Computed values

KBiFeOsO₆ (#146) by r2SCAN -> r2SCAN saturation magnetization μ_0M_s 0.00 T
BaIr2Ge5 (P4mm) by r2SCAN -> magnetization M 0.0 μ_B/atom
NaSbTe₂ (#186) by r2SCAN -> theoretical density 5.23 g/cm3, energy relative to competing phases 6 meV per atom, crystal binding energy relative to isolated atoms 2.58 eV/atom [experimental value: NaSbTe2 (cubic, Fm-3m): density = 5.24 g/cm³ (X-ray density, metastable, quenched)]
B₆P (boron subphosphide) (#166) by diffusion Monte Carlo on cohesion (with LDA's fixed nodes, against r2SCAN+rVV10) -> diffusion Monte Carlo correction to the cohesive energy -0.22 eV/atom
indium chromium sulfide In₂CrS₄ (#141), double counting: following, kelvin: 600 by PBEsol+DMFT at 600 K -> minimum of the magnetic-ion character at the VBM and at the CBM (DMFT, 0 if gapless or if the gap is set by a wide band) 0.0 %
Nb3Co4B7 (Cmcm) by r2SCAN -> theoretical density 7.62 g/cm3, crystal binding energy relative to isolated atoms 6.39 eV/atom, density of states at the Fermi level 0.37 per eV per atom
bismuth manganese ruthenium oxide BiMnRuO₆ (#163) by r2SCAN -> enthalpy of formation -1.5 eV/atom
RbSnClF₂ (#8) by HSE06 -> theoretical energy band gap 4.2 eV